Calculated properties

Formula & Symmetry & Functional & Magnetic moment [μB/atom] \\
\hline
Rb2CaMgF6 & Fm-3m & r2SCAN & 0.00 \\
NaBi(IO₃)₄ & P1 & PBE & 0.00 \\
2H-aluminum phosphide & - & r2SCAN+rVV10 & 0.00 \\
CsAu3P6 & P2/m & r2SCAN & 0.00 \\
LiIO₄ (lithium periodate) & Cmmm & r2SCAN & 0.00 \\
T′-La₂PdO₄ & I4/mmm & r2SCAN+rVV10 & 0.00 \\
Cs₂SbF₅ & I4mm & r2SCAN & 0.00 \\
CrAsO₃ (chromium(III) arsenite) & Pnma & r2SCAN+rVV10 & 0.00 \\
La₃MnN₅ & I4/mcm & r2SCAN & 0.11 \\
LiFeMoI₆ & P312 & r2SCAN+U+rVV10 & 0.00 \\
LiLa2AuO6 & P21/c & r2SCAN & 0.00 \\
PNH₃F & P2₁/c & r2SCAN+D4 & 0.00 \\